Calculated properties

- gas-phase dissociative electron attachment e⁻ + TeCl(NEt2) → TeCl⁻ + NEt2: PBE0-D3(BJ)//ωB97X-D3(BJ) (remark: not checked against measurements) reaction threshold energy from thermochemistry at 0 K -0.36 eV
- gas-phase dissociative ionization e⁻ + Sn(Me-amd)2 → Sn(Me-amd)⁺ + Me-amd + 2 e⁻, Me-amd: N,N'-dimethylacetamidinato: ωB97M-V//ωB97X-D3(BJ) (remark: not checked against measurements) reaction threshold energy from thermochemistry at 0 K 8.73 eV
- the gas-phase ion-pair formation e⁻ + SiH(NMe2) → SiH⁻ + NMe2⁺ (rearranged) + e⁻: ωB97M-V//ωB97X-D3(BJ) (remark: not checked against measurements) reaction threshold energy from thermochemistry at 0 K 8.73 eV
- gas-phase ion-pair formation e⁻ + AlMe(NiPr2) → Al(NiPr2)⁺ + CH3⁻ + e⁻: CCSD(T)//ωB97X-D3(BJ) (remark: not checked against measurements) reaction threshold energy from thermochemistry at 0 K 9.07 eV
- gas-phase dissociative electron attachment e⁻ + ScCp2H → ScCpH⁻ + Cp: r2SCAN-D4//ωB97X-D3(BJ) (remark: not checked against measurements; a ground state's spin is unsure) reaction threshold energy from thermochemistry at 0 K 3.82 eV
- the gas-phase dissociative ionization e⁻ + Mo(C4H6)(CO)2 → Mo(C4H6)(CO)⁺ + CO + 2 e⁻, ligand: butadiene: CCSD(T)//ωB97X-D3(BJ) (remark: not checked against measurements; a ground state's spin is unsure) reaction threshold energy from thermochemistry at 0 K 8.57 eV
- the gas-phase dissociative ionization e⁻ + TiCl4(py) → TiCl3(py)⁺ + Cl + 2 e⁻, py: pyridine: ωB97M-V//ωB97X-D3(BJ) (remark: not checked against measurements) reaction threshold energy from thermochemistry at 0 K 9.94 eV
- the gas-phase dissociative ionization e⁻ + SiMe2(OEt)2 → SiMe(OEt)2 + CH3⁺ + 2 e⁻: CCSD(T)//ωB97X-D3(BJ) (remark: not checked against measurements) reaction threshold energy from thermochemistry at 0 K 13.88 eV
- gas-phase dissociative ionization e⁻ + Si(NH2)(NMe2)3 → Si(NH2)(NMe2)2 + NMe2⁺ (rearranged) + 2 e⁻: PBE0-D3(BJ)//ωB97X-D3(BJ) (remark: not checked against measurements) reaction threshold energy from thermochemistry at 0 K 9.89 eV
- the gas-phase dissociative electron attachment e⁻ + MgCp(tBu) → MgCp⁻ + tBu: B2GP-PLYP-D3(BJ)//ωB97X-D3(BJ) (remark: not checked against measurements) reaction threshold energy from thermochemistry at 0 K 1.15 eV
- gas-phase dissociative ionization e⁻ + BMe2(dmp) → BMe2⁺ + dmp + 2 e⁻, dmp: 3-dimethylaminopropyl: B2GP-PLYP-D3(BJ)//ωB97X-D3(BJ) (remark: not checked against measurements) reaction threshold energy from thermochemistry at 0 K 10.81 eV
- gas-phase dissociative electron attachment e⁻ + MoCl3(NCMe)2 → MoCl3(NCMe)⁻ (rearranged) + MeCN, NCMe: acetonitrile: r2SCAN-D4//ωB97X-D3(BJ) (remark: not checked against measurements) reaction threshold energy from thermochemistry at 0 K -1.47 eV
- gas-phase dissociative electron attachment e⁻ + Te(NH2)(NEt2) → Te(NH2)⁻ + NEt2: PBE0-D3(BJ)//ωB97X-D3(BJ) (remark: not checked against measurements) reaction threshold energy from thermochemistry at 0 K 0.22 eV
- gas-phase dissociative ionization e⁻ + AsH(NEtMe)2 → As(NEtMe)2⁺ + H + 2 e⁻: ωB97M-V//ωB97X-D3(BJ) (remark: not checked against measurements) reaction threshold energy from thermochemistry at 0 K 8.57 eV
- the gas-phase dissociative electron attachment e⁻ + SbMe2(NEtMe) → SbMe2 + NEtMe⁻: ωB97M-V//ωB97X-D3(BJ) (remark: not checked against measurements) reaction threshold energy from thermochemistry at 0 K 1.62 eV
- the gas-phase ion-pair formation e⁻ + P(NEt2)2(OH) → P(NEt2)2⁺ + OH⁻ + e⁻: r2SCAN-D4//ωB97X-D3(BJ) (remark: not checked against measurements) reaction threshold energy from thermochemistry at 0 K 7.62 eV
- gas-phase ion-pair formation e⁻ + SnH3(hmds) → SnH2(hmds)⁺ + H⁻ + e⁻, hmds: bis(trimethylsilyl)amido: ωB97M-V//ωB97X-D3(BJ) (remark: not checked against measurements) reaction threshold energy from thermochemistry at 0 K 8.85 eV
- gas-phase ion-pair formation e⁻ + IrCp(vtms)(CO) → Ir(vtms)(CO)⁺ (rearranged) + Cp⁻ + e⁻, vtms: vinyltrimethylsilane: ωB97M-V//ωB97X-D3(BJ) (remark: not checked against measurements) reaction threshold energy from thermochemistry at 0 K 8.98 eV
- gas-phase dissociative ionization e⁻ + GaCl2(NMe3) → GaCl(NMe3)⁺ + Cl + 2 e⁻: CCSD(T)//ωB97X-D3(BJ) (remark: not checked against measurements) reaction threshold energy from thermochemistry at 0 K 10.35 eV
- gas-phase dissociative electron attachment e⁻ + GeMe3(SMe) → GeMe3⁻ + SMe: CCSD(T)//ωB97X-D3(BJ) (remark: not checked against measurements) reaction threshold energy from thermochemistry at 0 K 2.18 eV
- gas-phase dissociative ionization e⁻ + SeH(NHtBu) → SeH⁺ + NHtBu + 2 e⁻: r2SCAN-D4//ωB97X-D3(BJ) (remark: not checked against measurements) reaction threshold energy from thermochemistry at 0 K 11.88 eV
- gas-phase ion-pair formation e⁻ + Pt(vtms)(CO)2 → Pt(CO)2⁻ + SiMe3(vinyl)⁺ + e⁻, vtms: vinyltrimethylsilane: ωB97M-V//ωB97X-D3(BJ) (remark: not checked against measurements) reaction threshold energy from thermochemistry at 0 K 9.56 eV
- the gas-phase dissociative ionization e⁻ + TiCl4(thf) → TiCl3(thf) + Cl⁺ + 2 e⁻, thf: tetrahydrofuran: r2SCAN-D4//ωB97X-D3(BJ) (remark: not checked against measurements) reaction threshold energy from thermochemistry at 0 K 16.53 eV
- the gas-phase dissociative electron attachment e⁻ + Zr(NMe2)3(SMe) → Zr(NMe2)2(SMe) + NMe2⁻: PBE0-D3(BJ)//ωB97X-D3(BJ) (remark: not checked against measurements) reaction threshold energy from thermochemistry at 0 K 3.32 eV
- gas-phase dissociative electron attachment e⁻ + c-C4H3F5 → C4H3F4⁻ (SMILES F[C]1CC(F)C1(F)F) + F, parent molecule: 1,1,2,2,3-pentafluorocyclobutane: CCSD(T)//ωB97X-D3(BJ) (remark: not checked against measurements) reaction threshold energy from thermochemistry at 0 K 3.57 eV
- the gas-phase ion-pair formation e⁻ + Hf(OMe)4(OMe2) → Hf(OMe)3(OMe2)⁺ + OCH3⁻ + e⁻: ωB97M-V//ωB97X-D3(BJ) (remark: not checked against measurements) reaction threshold energy from thermochemistry at 0 K 7.71 eV
- gas-phase dissociative electron attachment e⁻ + Pd(allyl)2 → Pd(allyl) + allyl⁻: CCSD(T)//ωB97X-D3(BJ) (remark: not checked against measurements) reaction threshold energy from thermochemistry at 0 K 2.79 eV
- gas-phase dissociative electron attachment e⁻ + Hf(NMe2)3(OSiH3) → Hf(NMe2)2(OSiH3)⁻ + NMe2: PBE0-D3(BJ)//ωB97X-D3(BJ) (remark: not checked against measurements) reaction threshold energy from thermochemistry at 0 K 3.63 eV
- gas-phase negative ion formation via e⁻ + TiCl4(CO) → TiCl3(CO)⁻ + Cl: CCSD(T)//ωB97X-D3(BJ) (remark: not checked against measurements; some of this molecule's thresholds have a large triples correction) reaction threshold energy from thermochemistry at 0 K 0.84 eV
- the gas-phase dissociative ionization e⁻ + AsCl2(NiPr2) → AsCl2 + NiPr2⁺ (rearranged) + 2 e⁻: r2SCAN-D4//ωB97X-D3(BJ) (remark: not checked against measurements) reaction threshold energy from thermochemistry at 0 K 7.03 eV
- the gas-phase ion-pair formation e⁻ + SbH(iPr)2 → Sb(iPr)2⁺ + H⁻ + e⁻: ωB97M-V//ωB97X-D3(BJ) (remark: not checked against measurements) reaction threshold energy from thermochemistry at 0 K 9.12 eV
- gas-phase dissociative ionization e⁻ + ZrF(NMe2) → ZrF + NMe2⁺ (rearranged) + 2 e⁻: r2SCAN-D4//ωB97X-D3(BJ) (remark: not checked against measurements; a ground state's spin is unsure) reaction threshold energy from thermochemistry at 0 K 9.84 eV